When the reaction SiMe3(NMe2) → SiMe3* + NMe2* (dissociative adsorption) on clean monoclinic HfO₂(1̄11) (surface cell area 1.31 nm²) is calculated with r2SCAN+rVV10, the Bader partial charge of the reacting hafnium atom at the transition state is 2.71 e, the Bader partial charge of the reacting oxygen atom at the transition state is -1.47 e, the Bader partial charge of the reacting silicon atom at the transition state is 3.00 e and the Bader partial charge of the reacting nitrogen atom at the transition state is -1.31 e.
When the etch step (*O)2HfF2 + HCl(g) → (*O)HfClF2···*OH (HCl adding across the Hf-O back bond; once the site has reacted with 1 HF; Hf in place of the reacting Si atom; the site also has a dative bond to *OH) on single-silanol-terminated (101) surface of α-cristobalite SiO₂ with a hydroxyl density of 4.9 nm⁻² (1.63 nm² supercell) is calculated with r2SCAN+rVV10 (remark: charges from the smooth valence density), the Bader effective charge of the reacting Hf atom at the reaction's saddle point is 2.71 e, the Bader effective charge of the reacting O atom at the reaction's saddle point is -1.45 e, the Bader effective charge of the reacting Cl atom at the reaction's saddle point is -0.52 e and the Bader effective charge of the reacting H atom at the reaction's saddle point is 0.48 e.